Simulation summary

hybrid DFT (HSE06) gives Pb$_{In}$ in D019 InTi$_3$ (1/6 substitution) a substitution energy E$_{sub}$ of 0.16 eV.
hybrid DFT (HSE06) predicts that Zn$_{Si}$ in barium disilicide [P6/mmm] (1/24 substitution) has a density of states within about 0.4 eV of the Fermi energy of 0.367 states/eV per atom.
DFT (r2SCAN) predicts that BaYP2O8 [P-3m1] has a lattice parameter along the a axis of 5.385 Å and a unit-cell parameter c of 7.662 Å.
optB88-vdW gives a (110)-oriented AlLa$_3$Zn$_2$ surface [P4/mmm] (film thickness 13.0 Å) a theoretical band gap of 0.00 eV.
DFT (r2SCAN) gives Ta$_{Sc}$ in Ge$_6$Os$_7$Sc$_4$ [Im$\bar{3}$m] (1/8 substitution) a density of states within about 0.4 eV of the Fermi energy of 0.629 states/eV per atom.
DFT (r2SCAN) predicts that a neutral Hf interstitial in Hf2Mo2C3 [P-1] (35-atom cell) has a largest displacement of a host atom of 0.444 Å.
MS-B86bl gives Al$_5$Ir$_4$Nb [P4/mmm] (remark: doubtful: it includes the strain energy of another functional's geometry) a ΔH$_f$ of -0.86 eV/atom.
HSE06+D3 predicts that Sr6TeSe2I6 [C2/m] has a mean atomic volume of 40.7 Å³ per atom.
DFT (r2SCAN) predicts that TiNiSi4 [C2/m] has a lattice parameter along the a axis of 6.357 Å, a b of 3.670 Å and a unit-cell parameter c of 15.16 Å.
DFT (PBEsol) gives I substituting for Se (next to 3 Cr and 1 Mn) in Mn2Cr3AlSe8 [R-3m] (1 in 16) (remark: doubtful: the moment doesn't fit the electron count, so bands are partly filled on this k-mesh) a total spin magnetic moment of the cell of 37.66 μB and a maximum local spin moment of 4.119 μB.
hybrid DFT (HSE06) predicts that a neutral V-on-Zr antisite (site 2 of 2) in Hf3Zr4VN8 [R-3m] (32-atom cell) has a total spin magnetic moment of the cell of 6.641 μB and a maximum local spin moment of 2.212 μB.
DFT (PBEsol) gives a (101)-oriented Pt$_5$Ta$_4$Zn surface [P4/mmm] (film thickness 8.3 Å) a surface energy of 2.74 J/m2.
DFT (PBEsol) predicts that Ce substituting for Nb in NbS [P3m1] (1 in 18) has a substitution energy E$_{sub}$ of -0.18 eV.
PET-OMAD-S (machine-learned potential) predicts that Al$_6$RuSi$_2$ [P$\bar{6}$2m] has a mean atomic volume of 15.7 Å³ per atom.
DFT (PBEsol) gives Co$_4$FeIr [Pmmm] (remark: not the ground state) a mean atomic volume of 11.2 Å³ per atom.
DFT (r2SCAN) predicts that neutral Si$_{Ge}$ (site 6 of 8) in Ge$_2$SiSn [P1] (32-atom supercell, referenced to the pure elements) has an E$_f$ of 0.10 eV.
PET-OMat-S (machine-learned potential) predicts that Ge$_{N}$ in NNbO$_2$Sr [Ima2] (1/6 substitution) has a substitution energy E$_{sub}$ of 4.82 eV.
vdW-DF-cx gives a (100)-oriented As$_2$Ga$_3$P surface [C2] (film thickness 17.8 Å) (remark: doubtful: it includes the strain energy of another functional's geometry) a surface energy of 0.88 J/m2.
hybrid DFT (HSE06) predicts that S$_{O}$ in Cl$_2$Hg$_5$O$_4$ [Ibam] (1/16 substitution) has a lattice parameter along the a axis of 6.258 Å, a b of 12.06 Å, a unit-cell parameter c of 11.76 Å, a ⟨d$_{NN}$⟩ (dopant site, 3-fold coordination) of 2.365 Å and a relative change in mean atomic volume of 2.952 %.
PET-OMat-S (machine-learned potential) gives BaSe$_2$Zn [P4$_2$/m] a ΔH$_f$ of -1.29 eV/atom.
DFT (r2SCAN) predicts that neutral Mg$_{i}$ in InMgSc$_2$ [Pmmm] (supercell size: 32 atoms) has a density of states within about 0.4 eV of the Fermi energy of 0.789 states/eV per atom.
HLE16 predicts that neutral Li$_{i}$ in F$_6$GaRu [R$\bar{3}$] (supercell size: 32 atoms) has a total spin magnetic moment of the cell of 2.999 μB and a maximum local spin moment of 0.716 μB.
PBEsol+U predicts that Fe$_{In}$ in hexagonal yttrium indium oxide [P6$_3$cm] (1/6 substitution) has a total spin magnetic moment of the cell of 5 μB and a maximum local spin moment of 4.138 μB.
DFT (PBEsol) gives a (0001) film of NbRu3 (about 9 Å thick, with Cu for the outermost Ru) a work function φ of 4.56 eV.